First-principles data

With r²SCAN+rVV10, we obtain for Y2LiNaCl8 (space group No. 65) a ΔEf of -2.5 eV per atom.
Calculations on MoLiO2 (space group No. 166) with r²SCAN+U shifted to the HSE06 gap yield a n(E ⊥ c) at 589 nm of 2.53 and an index of refraction for c-polarized light (589 nm) of 2.17.